GaGeS3 in P-31m | HSE06+D3(BJ) | calculated band gap 2.05 eV
Rh2Ag in P-3m1, on the lattice of Rh2Pd | DFT (PBEsol) | calculated band gap 0.00 eV
V9O17 in P-1, +1.5% biaxial strain in the (001) plane | r2SCAN-L (remark: doubtful: the cells may differ in a second way, such as a distortion that only some of them made, so their differences needn't come from the stated change) | calculated band gap 0.00 eV
rhombohedral KIrS₂ in R3̄m, no. 166 | LDA (VWN) | calculated band gap 1.04 eV